Calculated properties

When W incorporated on the Mo sublattice (site 2 of 4) in Mo7V [P4/mmm, No. 123] (sublattice concentration 1/28) is calculated with r²SCAN, the mean density of states in a window of roughly ±0.4 eV centred on EF is 0.518 states/eV per atom.

When Hg substituting for Cd (site 3 of 4) in Cd7ZnS8 [Imm2] (1 in 14) is calculated with revM06, the calculated widest band gap in the vicinity of the Fermi level is 2.572 eV and the calculated HOMO-LUMO gap is 2.572 eV.